Computed values

## PbAu2Ag (space group Cmc2_1, orthorhombic), (100) plane strained biaxially by -1.5%
HSE06 results
near-Fermi-level density of states (DOS, window half-width ≈ 0.2 eV): 0.274 states/eV per atom
ΔE vs. the undeformed cell: 0.514 meV/atom
mean in-plane stress σ∥ (positive = tensile): -0.510 GPa

## Cd2WVN4 (space group P-6m2)
revTPSS results
near-Fermi-level density of states (DOS, window half-width ≈ 0.2 eV): 0.276 states/eV per atom
spin polarization near the Fermi level: -66.54 %
max. atomic spin moment ms: 0.661 μB

## CuCo3Mo3 (space group R3m, rhombohedral), at 4 GPa
N12 results
near-Fermi-level density of states (DOS, window half-width ≈ 0.2 eV): 1.114 states/eV per atom
spin polarization near the Fermi level: -3.79 %
max. atomic spin moment ms: 0.684 μB

## hcp Cu (space group P63/mmc)
PBEsol results
near-Fermi-level density of states (DOS, window half-width ≈ 0.2 eV): 0.324 states/eV per atom
Fermi velocity averaged over the Fermi surface: 9.951 10⁵ m/s

## GeSe3 (space group P2_1/m, monoclinic)
LDA results
near-Fermi-level density of states (DOS, window half-width ≈ 0.2 eV): 0.073 states/eV per atom

## Au2Ag2Ga (space group C2/c)
PBEsol results
near-Fermi-level density of states (DOS, window half-width ≈ 0.2 eV): 0.312 states/eV per atom

## CuCo3N (space group Pm-3m, cubic)
TASK results
near-Fermi-level density of states (DOS, window half-width ≈ 0.2 eV): 0.456 states/eV per atom
spin polarization near the Fermi level: -74.42 %
max. atomic spin moment ms: 1.713 μB

## Pt2ZnGe2 (space group P-3m1)
rVV10 results
near-Fermi-level density of states (DOS, window half-width ≈ 0.2 eV): 0.431 states/eV per atom

## MnLaO3 (space group R-3, rhombohedral)
PBEsol results
remark: not the ground state
near-Fermi-level density of states (DOS, window half-width ≈ 0.2 eV): 0.403 states/eV per atom
spin polarization near the Fermi level: 82.17 %
max. atomic spin moment ms: 3.938 μB
experiment: MnLaO3 (orthorhombic, Pnma): ordered moment = 3.7 μB (for Mn, 4.2 K)

## Fe5PtPd4 (space group Cmmm)
PBEsol results
near-Fermi-level density of states (DOS, window half-width ≈ 0.2 eV): 0.638 states/eV per atom
spin polarization near the Fermi level: -52.35 %
max. atomic spin moment ms: 2.892 μB

## MoNbSe4 (space group Pm, monoclinic)
GFN1-xTB (tight binding) results
near-Fermi-level density of states (DOS, window half-width ≈ 0.2 eV): 0.706 states/eV per atom
Voigt–Reuss–Hill shear modulus: 24.94 GPa
VRH-averaged elastic modulus E: 65.47 GPa
Poisson's ratio νH in the Hill approximation: 0.313

## Ti2Ga3 (space group Cmcm)
r2SCAN results
near-Fermi-level density of states (DOS, window half-width ≈ 0.2 eV): 0.501 states/eV per atom